| compound | case | functional | remark | result |
|---|---|---|---|---|
| the reaction RuCl4* → RuCl3* + Cl* on Al-terminated RuAl(100) | - | harmonic transition-state theory on optB88-vdW//rev-vdW-DF2 | the same calculation in rev-vdW-DF2 missed its lab check on barriers; a bond is so stretched that an adsorbate may be little more than its pieces | log10 of the backward rate constant in s⁻¹ (300 °C, per site at unit coverages) 5.0 |
| β-Si3N4(0001) with 6.0 OH and 6.0 NH per nm², carrying the product of Mo(CO)6 → Mo(CO)5* + CO | reaction Mo(CO)5* + H2 → Mo(CO)5(H2) (which leaves the surface), lateral cell area 1.50 nm², under 10 Pa of gas | transition-state theory on r2SCAN+rVV10 | not checked against measurements; the saddle may be that of another motion; the slab has a lower form | Arrhenius activation energy of the reaction from the adsorbed state (250 °C) 0.64 eV; log10 of the prefactor of the reaction from the adsorbed state in s⁻¹ (250 °C) 12.7; log10 of the rate constant of the reaction from the adsorbed state in s⁻¹ (250 °C) 6.5; log10 of the reverse rate constant in s⁻¹ (250 °C) 8.1; log10 of the reaction probability per collision (250 °C) -6.6 |
| the gas-phase dissociation GeMeBr2 → GeMeBr + Br | - | ωB97M-V//ωB97X-D3(BJ) | not checked against measurements | bond dissociation energy at 0 K 1.94 eV |
| bare (001) face of TiSi$_2$ in the C54 structure (Strukturbericht notation) | reaction [C4H9S]* + MoCl5 → Cl* + [C4H9S]MoCl4 at a full inhibitor layer of butanethiol (bound by BuSH → C4H9S* + H*; 5.1 per nm²), simulation cell cross-section 1.57 nm² | optB88-vdW//r2SCAN+rVV10 | not checked against measurements; from a constrained structure, not a true saddle; other bonds change too; the adsorbed precursor is ionized, so this holds only at about one per cell; the slab has a lower form | activation barrier (from the adsorbed state) 1.52 eV |